Relaxed structures from a DFT study of RuH2(PF3)3 adsorbed on Al/Ru-terminated RuAl(110)

They can include metastable forms and reference structures, such as a clean host or a free molecule. Learned potentials proposed many of the starting structures, and made any amorphous part.

A slab (Al56F9H2P3Ru57), relaxed in rev-vdW-DF2 with the first 56 atoms held:
127
Lattice="14.6617 0 0 -4.8872 12.0953 0 0 0 25" pbc="T T F"
Al 3.665 0 6
Al 10.996 0 6
Ru 1.222 0.864 6
Ru 8.553 0.864 6
Al 6.109 1.728 6
Al 13.44 1.728 6
Ru 3.665 2.592 6
Ru 10.996 2.592 6
Al 1.222 3.456 6
Al 8.553 3.456 6
Ru -1.222 4.32 6
Ru 6.109 4.32 6
Al 3.665 5.184 6
Al 10.996 5.184 6
Ru 1.222 6.048 6
Ru 8.553 6.048 6
Al -1.222 6.912 6
Al 6.109 6.912 6
Ru 3.665 7.776 6
Ru 10.996 7.776 6
Al 1.222 8.639 6
Al 8.553 8.639 6
Ru -1.222 9.503 6
Ru 6.109 9.503 6
Al -3.665 10.367 6
Al 3.665 10.367 6
Ru 1.222 11.231 6
Ru 8.553 11.231 6
Al 0 0 8.116
Al 7.331 0 8.116
Ru 4.887 0.864 8.116
Ru 12.218 0.864 8.116
Al 2.444 1.728 8.116
Al 9.774 1.728 8.116
Ru 0 2.592 8.116
Ru 7.331 2.592 8.116
Al 4.887 3.456 8.116
Al 12.218 3.456 8.116
Ru 2.444 4.32 8.116
Ru 9.774 4.32 8.116
Al 0 5.184 8.116
Al 7.331 5.184 8.116
Ru -2.444 6.048 8.116
Ru 4.887 6.048 8.116
Al 2.444 6.912 8.116
Al 9.774 6.912 8.116
Ru 0 7.776 8.116
Ru 7.331 7.776 8.116
Al -2.444 8.639 8.116
Al 4.887 8.639 8.116
Ru 2.444 9.503 8.116
Ru 9.774 9.503 8.116
Al 0 10.367 8.116
Al 7.331 10.367 8.116
Ru -2.444 11.231 8.116
Ru 4.887 11.231 8.116
Ru 1.223 0.854 10.214
Ru 8.555 0.867 10.211
Al 6.106 1.72 10.221
Al 13.441 1.725 10.211
Ru 3.666 2.587 10.217
Ru 10.996 2.589 10.209
Al 1.221 3.454 10.222
Al 8.556 3.455 10.207
Ru -1.223 4.314 10.21
Ru 6.116 4.322 10.204
Al 3.667 5.181 10.209
Al 10.996 5.181 10.205
Ru 1.227 6.043 10.21
Ru 8.555 6.046 10.214
Al -1.221 6.906 10.201
Al 6.115 6.914 10.21
Ru 3.673 7.777 10.208
Ru 10.992 7.771 10.213
Al 1.23 8.636 10.204
Al 8.551 8.637 10.207
Ru -1.225 9.494 10.212
Ru 6.11 9.505 10.212
Al -3.656 10.366 10.204
Al 3.667 10.37 10.2
Ru 1.226 11.235 10.218
Ru 8.549 11.226 10.206
Al 6.108 12.093 10.206
Al -1.217 12.081 10.264
Al 7.318 0.024 12.337
Al 14.641 0.009 12.315
Ru 12.205 0.865 12.298
Al 9.766 1.735 12.338
Al 2.387 1.777 12.283
Ru -0.042 2.623 12.317
Ru 7.339 2.611 12.298
Al 4.889 3.455 12.309
Al 12.189 3.465 12.337
Ru 9.766 4.332 12.304
Ru 2.419 4.381 12.313
Al -0.026 5.195 12.335
Al 7.325 5.189 12.35
Ru 4.893 6.04 12.293
Ru 12.209 6.057 12.297
Al 2.457 6.954 12.332
Ru 0.002 7.759 12.296
Ru 7.342 7.778 12.31
Al -2.429 8.648 12.337
Al 4.906 8.633 12.341
Ru 2.474 9.525 12.3
Ru 9.791 9.514 12.284
Al 0.031 10.317 12.273
Al 7.331 10.363 12.344
Ru 4.88 11.23 12.297
Ru 4.887 0.872 12.409
Al 9.774 6.924 12.351
Ru -2.468 11.232 12.414
H -0.979 11.647 13.475
H 4.484 1.766 13.864
Ru 3.074 0.762 14.647
F 2.613 4.051 15.063
F 9.822 11.538 15.293
F 0.605 2.798 15.436
P 2.177 2.572 15.512
F -3.093 9.907 15.57
P -3.275 11.479 15.572
F 0.762 11.405 16.056
P 4.658 0.535 16.175
F 5.742 1.671 16.326
F 2.315 2.828 17.068
F -3.403 11.627 17.147
F 4.298 0.378 17.699

A slab (Al56F9H2P3Ru57), relaxed in rev-vdW-DF2 with the first 56 atoms held:
127
Lattice="14.6617 0 0 -4.8872 12.0953 0 0 0 25" pbc="T T F"
Al 3.665 0 6
Al 10.996 0 6
Ru 1.222 0.864 6
Ru 8.553 0.864 6
Al 6.109 1.728 6
Al 13.44 1.728 6
Ru 3.665 2.592 6
Ru 10.996 2.592 6
Al 1.222 3.456 6
Al 8.553 3.456 6
Ru -1.222 4.32 6
Ru 6.109 4.32 6
Al 3.665 5.184 6
Al 10.996 5.184 6
Ru 1.222 6.048 6
Ru 8.553 6.048 6
Al -1.222 6.912 6
Al 6.109 6.912 6
Ru 3.665 7.776 6
Ru 10.996 7.776 6
Al 1.222 8.639 6
Al 8.553 8.639 6
Ru -1.222 9.503 6
Ru 6.109 9.503 6
Al -3.665 10.367 6
Al 3.665 10.367 6
Ru 1.222 11.231 6
Ru 8.553 11.231 6
Al 0 0 8.116
Al 7.331 0 8.116
Ru 4.887 0.864 8.116
Ru 12.218 0.864 8.116
Al 2.444 1.728 8.116
Al 9.774 1.728 8.116
Ru 0 2.592 8.116
Ru 7.331 2.592 8.116
Al 4.887 3.456 8.116
Al 12.218 3.456 8.116
Ru 2.444 4.32 8.116
Ru 9.774 4.32 8.116
Al 0 5.184 8.116
Al 7.331 5.184 8.116
Ru -2.444 6.048 8.116
Ru 4.887 6.048 8.116
Al 2.444 6.912 8.116
Al 9.774 6.912 8.116
Ru 0 7.776 8.116
Ru 7.331 7.776 8.116
Al -2.444 8.639 8.116
Al 4.887 8.639 8.116
Ru 2.444 9.503 8.116
Ru 9.774 9.503 8.116
Al 0 10.367 8.116
Al 7.331 10.367 8.116
Ru -2.444 11.231 8.116
Ru 4.887 11.231 8.116
Ru 1.218 0.858 10.2
Ru 8.556 0.869 10.215
Al 6.112 1.724 10.214
Al 13.445 1.732 10.218
Ru 3.672 2.595 10.2
Ru 10.998 2.588 10.211
Al 1.22 3.457 10.217
Al 8.557 3.458 10.207
Ru -1.22 4.32 10.215
Ru 6.115 4.322 10.207
Al 3.662 5.183 10.216
Al 10.997 5.18 10.205
Ru 1.224 6.047 10.217
Ru 8.553 6.047 10.212
Al -1.221 6.913 10.206
Al 6.11 6.912 10.207
Ru 3.667 7.777 10.213
Ru 10.992 7.771 10.217
Al 1.22 8.64 10.201
Al 8.549 8.636 10.206
Ru -1.228 9.503 10.224
Ru 6.105 9.502 10.212
Al -3.664 10.361 10.214
Al 3.663 10.371 10.204
Ru 1.222 11.236 10.222
Ru 8.548 11.226 10.207
Al -1.216 12.089 10.236
Al 6.108 12.092 10.21
Al 2.436 1.74 12.248
Al 7.316 0.011 12.346
Ru 12.22 0.854 12.299
Al 9.781 1.727 12.338
Ru 0.008 2.611 12.327
Ru 7.346 2.599 12.295
Al 4.892 3.449 12.307
Al 12.223 3.448 12.332
Ru 2.423 4.322 12.322
Ru 9.784 4.323 12.306
Al -0.015 5.205 12.338
Al 7.338 5.18 12.34
Ru 4.898 6.045 12.297
Ru 12.209 6.051 12.3
Al 2.452 6.91 12.335
Al 9.765 6.909 12.343
Ru 0.002 7.782 12.3
Ru 7.326 7.772 12.305
Al 4.887 8.64 12.341
Ru 2.445 9.505 12.297
Ru 9.756 9.492 12.294
Al 0.003 10.37 12.329
Al 7.321 10.364 12.341
Ru 4.876 11.229 12.304
Al -4.878 12.087 12.306
Ru 4.884 0.861 12.374
Al -2.45 8.654 12.351
Ru -2.437 11.229 12.368
H 4.606 1.04 14.112
H -2.534 11.546 14.104
Ru 2.886 1.087 14.713
F 14.464 0.066 15.448
F -0.064 2.46 15.454
F 4.896 3.634 15.457
F 2.601 4.327 15.45
P 0.883 1.203 15.652
P 3.457 3.008 15.656
F -0.149 10.637 15.685
P -1.07 11.813 16.192
F -1.993 10.958 17.145
F 0.854 1.211 17.232
F 3.451 3.041 17.235
F 4.796 0.292 17.287

A slab (Al56F9H2P3Ru57), relaxed in rev-vdW-DF2 with the first 56 atoms held:
127
Lattice="14.6617 0 0 -4.8872 12.0953 0 0 0 25" pbc="T T F"
Al 3.665 0 6
Al 10.996 0 6
Ru 1.222 0.864 6
Ru 8.553 0.864 6
Al 6.109 1.728 6
Al 13.44 1.728 6
Ru 3.665 2.592 6
Ru 10.996 2.592 6
Al 1.222 3.456 6
Al 8.553 3.456 6
Ru -1.222 4.32 6
Ru 6.109 4.32 6
Al 3.665 5.184 6
Al 10.996 5.184 6
Ru 1.222 6.048 6
Ru 8.553 6.048 6
Al -1.222 6.912 6
Al 6.109 6.912 6
Ru 3.665 7.776 6
Ru 10.996 7.776 6
Al 1.222 8.639 6
Al 8.553 8.639 6
Ru -1.222 9.503 6
Ru 6.109 9.503 6
Al -3.665 10.367 6
Al 3.665 10.367 6
Ru 1.222 11.231 6
Ru 8.553 11.231 6
Al 0 0 8.116
Al 7.331 0 8.116
Ru 4.887 0.864 8.116
Ru 12.218 0.864 8.116
Al 2.444 1.728 8.116
Al 9.774 1.728 8.116
Ru 0 2.592 8.116
Ru 7.331 2.592 8.116
Al 4.887 3.456 8.116
Al 12.218 3.456 8.116
Ru 2.444 4.32 8.116
Ru 9.774 4.32 8.116
Al 0 5.184 8.116
Al 7.331 5.184 8.116
Ru -2.444 6.048 8.116
Ru 4.887 6.048 8.116
Al 2.444 6.912 8.116
Al 9.774 6.912 8.116
Ru 0 7.776 8.116
Ru 7.331 7.776 8.116
Al -2.444 8.639 8.116
Al 4.887 8.639 8.116
Ru 2.444 9.503 8.116
Ru 9.774 9.503 8.116
Al 0 10.367 8.116
Al 7.331 10.367 8.116
Ru -2.444 11.231 8.116
Ru 4.887 11.231 8.116
Al 11.003 0.002 10.203
Ru 1.222 0.863 10.21
Ru 8.559 0.868 10.211
Al 6.109 1.722 10.2
Al 13.439 1.731 10.198
Ru 3.665 2.593 10.21
Ru 10.992 2.588 10.21
Al 1.221 3.458 10.2
Al 8.549 3.459 10.207
Ru -1.224 4.324 10.224
Ru 6.106 4.318 10.21
Al 3.665 5.191 10.21
Al 10.974 5.18 10.186
Ru 1.21 6.05 10.236
Ru 8.54 6.049 10.203
Al -1.214 6.92 10.24
Al 6.098 6.914 10.203
Ru 3.656 7.792 10.207
Ru 11.006 7.779 10.229
Al 1.214 8.632 10.248
Al 8.558 8.637 10.204
Ru -1.22 9.491 10.24
Ru 6.117 9.507 10.209
Al -3.664 10.365 10.202
Al 3.677 10.373 10.217
Ru 1.236 11.221 10.205
Ru 8.555 11.23 10.211
Al -1.216 12.092 10.205
Ru 4.901 0.865 12.296
Ru 12.225 0.879 12.295
Al 2.465 1.711 12.341
Ru 0.022 2.575 12.288
Ru 7.327 2.581 12.294
Al 4.892 3.463 12.342
Al 12.221 3.454 12.327
Ru 2.441 4.289 12.299
Ru 9.756 4.312 12.298
Al 7.33 5.175 12.337
Ru 12.173 6.025 12.308
Ru 4.897 6.053 12.301
Al 2.467 6.881 12.311
Al 9.754 6.905 12.315
Ru 7.325 7.776 12.293
Al 4.892 8.654 12.329
Ru 2.461 9.513 12.317
Ru 9.784 9.501 12.301
Al -0.024 10.39 12.3
Al 7.343 10.366 12.344
Ru -2.464 11.231 12.296
Ru 4.921 11.257 12.295
Al 2.457 12.091 12.328
Al 9.764 12.082 12.339
Al 9.779 1.74 12.355
Al -0.005 5.194 12.361
Al -2.421 8.612 12.397
Ru 0.071 7.809 12.592
H 12.403 5.13 13.759
F 2.064 9.369 14.546
Ru -1.33 6.545 14.675
P 0.657 8.354 14.667
F 1.19 4.724 15.619
F -0.014 9.499 15.558
F 10.505 5.186 15.72
F 1.463 7.554 15.793
F 10.466 7.57 15.754
P -0.301 5.134 15.947
P 11.513 6.393 15.868
H -1.02 7.588 15.852
F -0.895 3.67 16.032
F 11.626 6.369 17.439
F -0.126 5.382 17.489

A slab (Al56F9H2P3Ru57), relaxed in rev-vdW-DF2 with the first 56 atoms held:
127
Lattice="14.6617 0 0 -4.8872 12.0953 0 0 0 25" pbc="T T F"
Al 3.665 0 6
Al 10.996 0 6
Ru 1.222 0.864 6
Ru 8.553 0.864 6
Al 6.109 1.728 6
Al 13.44 1.728 6
Ru 3.665 2.592 6
Ru 10.996 2.592 6
Al 1.222 3.456 6
Al 8.553 3.456 6
Ru -1.222 4.32 6
Ru 6.109 4.32 6
Al 3.665 5.184 6
Al 10.996 5.184 6
Ru 1.222 6.048 6
Ru 8.553 6.048 6
Al -1.222 6.912 6
Al 6.109 6.912 6
Ru 3.665 7.776 6
Ru 10.996 7.776 6
Al 1.222 8.639 6
Al 8.553 8.639 6
Ru -1.222 9.503 6
Ru 6.109 9.503 6
Al -3.665 10.367 6
Al 3.665 10.367 6
Ru 1.222 11.231 6
Ru 8.553 11.231 6
Al 0 0 8.116
Al 7.331 0 8.116
Ru 4.887 0.864 8.116
Ru 12.218 0.864 8.116
Al 2.444 1.728 8.116
Al 9.774 1.728 8.116
Ru 0 2.592 8.116
Ru 7.331 2.592 8.116
Al 4.887 3.456 8.116
Al 12.218 3.456 8.116
Ru 2.444 4.32 8.116
Ru 9.774 4.32 8.116
Al 0 5.184 8.116
Al 7.331 5.184 8.116
Ru -2.444 6.048 8.116
Ru 4.887 6.048 8.116
Al 2.444 6.912 8.116
Al 9.774 6.912 8.116
Ru 0 7.776 8.116
Ru 7.331 7.776 8.116
Al -2.444 8.639 8.116
Al 4.887 8.639 8.116
Ru 2.444 9.503 8.116
Ru 9.774 9.503 8.116
Al 0 10.367 8.116
Al 7.331 10.367 8.116
Ru -2.444 11.231 8.116
Ru 4.887 11.231 8.116
Al 3.664 0 10.205
Ru 1.224 0.87 10.205
Ru 8.554 0.866 10.217
Al 6.112 1.73 10.212
Al 13.432 1.712 10.234
Ru 3.664 2.592 10.207
Ru 10.993 2.594 10.222
Al 1.216 3.454 10.219
Al 8.552 3.466 10.226
Ru -1.222 4.319 10.209
Ru 6.104 4.319 10.204
Al 3.664 5.184 10.205
Al 10.99 5.19 10.226
Ru 1.225 6.05 10.209
Ru 8.547 6.052 10.202
Al -1.226 6.906 10.215
Al 6.105 6.91 10.208
Ru 3.663 7.773 10.206
Ru 11.002 7.782 10.207
Al 1.225 8.64 10.21
Al 8.554 8.635 10.202
Ru -1.215 9.504 10.209
Ru 6.107 9.498 10.21
Al -3.659 10.371 10.206
Al 3.67 10.37 10.204
Ru 1.219 11.231 10.206
Ru 8.556 11.222 10.207
Al 6.121 12.094 10.247
Al 7.328 0.009 12.331
Ru 4.885 0.849 12.298
Al 2.451 1.734 12.332
Al 9.785 1.687 12.324
Ru 0.011 2.555 12.317
Ru 7.308 2.599 12.306
Al 4.88 3.442 12.332
Al 12.243 3.483 12.314
Ru 2.452 4.333 12.299
Al -0.002 5.169 12.323
Al 7.324 5.192 12.313
Ru 4.883 6.033 12.302
Ru -2.449 6.073 12.323
Al 2.445 6.925 12.34
Al 9.766 6.892 12.309
Ru 0.01 7.768 12.298
Ru 7.333 7.776 12.3
Al -2.425 8.646 12.334
Al 4.888 8.607 12.335
Ru 2.461 9.517 12.297
Ru 9.79 9.477 12.297
Al 7.361 10.347 12.295
Al 0.013 10.356 12.341
Ru -2.431 11.232 12.302
Ru 4.872 11.183 12.348
Al 9.784 12.062 12.298
Ru 12.228 0.869 12.418
Ru 9.729 4.314 12.365
H 6.344 11.737 13.269
H 9.396 3.285 13.768
Ru 11.004 2.739 14.468
F -0.326 2.48 14.928
P 12.869 1.943 15.328
F 11.965 5.821 15.283
F 13.229 0.396 15.403
P 10.961 4.624 15.616
F 8.137 1.634 15.691
F 9.639 5.49 15.699
F 4.899 12.007 15.741
P 9.716 1.497 15.771
F 13.061 2.209 16.88
F 11.261 4.575 17.165
F 9.851 1.658 17.337

A slab (Al56F9H2P3Ru57), relaxed in rev-vdW-DF2 with the first 56 atoms held:
127
Lattice="14.6617 0 0 -4.8872 12.0953 0 0 0 25" pbc="T T F"
Al 3.665 0 6
Al 10.996 0 6
Ru 1.222 0.864 6
Ru 8.553 0.864 6
Al 6.109 1.728 6
Al 13.44 1.728 6
Ru 3.665 2.592 6
Ru 10.996 2.592 6
Al 1.222 3.456 6
Al 8.553 3.456 6
Ru -1.222 4.32 6
Ru 6.109 4.32 6
Al 3.665 5.184 6
Al 10.996 5.184 6
Ru 1.222 6.048 6
Ru 8.553 6.048 6
Al -1.222 6.912 6
Al 6.109 6.912 6
Ru 3.665 7.776 6
Ru 10.996 7.776 6
Al 1.222 8.639 6
Al 8.553 8.639 6
Ru -1.222 9.503 6
Ru 6.109 9.503 6
Al -3.665 10.367 6
Al 3.665 10.367 6
Ru 1.222 11.231 6
Ru 8.553 11.231 6
Al 0 0 8.116
Al 7.331 0 8.116
Ru 4.887 0.864 8.116
Ru 12.218 0.864 8.116
Al 2.444 1.728 8.116
Al 9.774 1.728 8.116
Ru 0 2.592 8.116
Ru 7.331 2.592 8.116
Al 4.887 3.456 8.116
Al 12.218 3.456 8.116
Ru 2.444 4.32 8.116
Ru 9.774 4.32 8.116
Al 0 5.184 8.116
Al 7.331 5.184 8.116
Ru -2.444 6.048 8.116
Ru 4.887 6.048 8.116
Al 2.444 6.912 8.116
Al 9.774 6.912 8.116
Ru 0 7.776 8.116
Ru 7.331 7.776 8.116
Al -2.444 8.639 8.116
Al 4.887 8.639 8.116
Ru 2.444 9.503 8.116
Ru 9.774 9.503 8.116
Al 0 10.367 8.116
Al 7.331 10.367 8.116
Ru -2.444 11.231 8.116
Ru 4.887 11.231 8.116
Al 10.996 -0.001 10.208
Ru 1.224 0.864 10.216
Ru 8.556 0.864 10.206
Al 6.11 1.718 10.227
Al 13.446 1.729 10.216
Ru 3.663 2.59 10.219
Ru 10.997 2.59 10.206
Al 1.223 3.463 10.23
Al 8.551 3.453 10.213
Ru -1.225 4.315 10.207
Ru 6.115 4.326 10.205
Al 3.655 5.189 10.227
Al 10.997 5.183 10.207
Ru 8.554 6.049 10.212
Ru 1.219 6.053 10.21
Al -1.224 6.91 10.206
Al 6.105 6.912 10.212
Ru 3.666 7.782 10.209
Ru 10.992 7.774 10.21
Al 1.22 8.641 10.202
Al 8.552 8.639 10.205
Ru -1.228 9.5 10.208
Ru 6.112 9.505 10.209
Al -3.662 10.371 10.215
Al 3.669 10.37 10.207
Ru 1.226 11.228 10.21
Ru 8.549 11.229 10.208
Al -1.214 12.094 10.231
Al 0.004 0.002 12.322
Ru 12.215 0.853 12.3
Al 2.416 1.707 12.335
Al 9.786 1.732 12.331
Ru -0.026 2.613 12.319
Ru 7.36 2.591 12.313
Al 4.908 3.473 12.261
Al 12.203 3.452 12.329
Ru 9.771 4.327 12.301
Al 0.006 5.196 12.308
Al 7.326 5.182 12.34
Ru -2.441 6.042 12.303
Ru 4.895 6.077 12.313
Al 2.44 6.91 12.314
Al 9.779 6.909 12.342
Ru -0.001 7.787 12.298
Ru 7.34 7.774 12.299
Al -2.454 8.625 12.333
Al 4.899 8.652 12.339
Ru 2.447 9.497 12.299
Ru 9.762 9.499 12.299
Al 0.011 10.378 12.309
Al 7.327 10.365 12.338
Ru -2.435 11.199 12.318
Ru 4.888 11.235 12.305
Al 2.448 12.09 12.316
Ru 4.917 0.881 12.378
Ru 2.464 4.339 12.378
H 5.232 2.069 13.66
H 3.687 4.236 13.664
Ru 3.607 2.548 14.532
F 0.289 2.659 15.063
F -2.266 11.474 15.067
P 3.624 0.556 15.482
P 1.73 3.219 15.48
F 1.347 4.752 15.553
F 0.058 11.785 15.559
F 6.542 3.174 15.946
F 5.168 5.12 15.926
P 5 3.544 15.952
F 3.283 0.506 17.025
F 1.568 2.916 17.023
F 4.757 3.387 17.504
